* Ba₃Lu₄O₉ in R32, (0001) facet, outermost layer Lu, subsurface 3 O, from the bulk band edges: HSE06 conduction band minimum below the vacuum level -1.99 eV